First-principles data

Mg6CdIn in P-6m2
functional: WC
remark: doubtful: it includes the strain energy of another functional's geometry
mixing energy relative to Mg3Cd and Mg3In in the P63/mmc structure: 4.626 meV/atom